Computed values

We ran r2SCAN on LaBa$_{2}$TeO$_{6}$ (C2/m) and found that its log moment slope with log volume is 9.84 and its hydrostatic bulk modulus is 115 GPa.

When Al$_{2}$Zn$_{2}$Ce (I4/mmm) is calculated with r2SCAN, the log moment slope with log volume is 0.66 and the hydrostatic bulk modulus is 79.7 GPa.

As measured, Ho (P63/mmc) has a bulk modulus of 39.7 GPa (298 K). We ran r2SCAN on hcp Ho (remark: 4f moments left out) and found that its log moment slope with log volume is 0.48 and its hydrostatic bulk modulus is 43.1 GPa.

When La6Co13Bi (I4/mcm) is calculated with r2SCAN, the log moment slope with log volume is 0.50 and the hydrostatic bulk modulus is 75.9 GPa.

When ZrFeCoGe2 (I-4m2) is calculated with r2SCAN, the log moment slope with log volume is 0.80 and the hydrostatic bulk modulus is 148 GPa.

We ran r2SCAN on HfMgSc$_{2}$ (R$\bar{3}$m) and found that its log moment slope with log volume is 0.16 and its hydrostatic bulk modulus is 61.1 GPa.

We ran r2SCAN on Pt$_{8}$WV$_{2}$ (C2/m) and found that its log moment slope with log volume is 2.77 and its hydrostatic bulk modulus is 259 GPa.

We ran r2SCAN on GdV6Sn6 (P6/mmm) and found that its log moment slope with log volume is 2.01 and its hydrostatic bulk modulus is 87.4 GPa.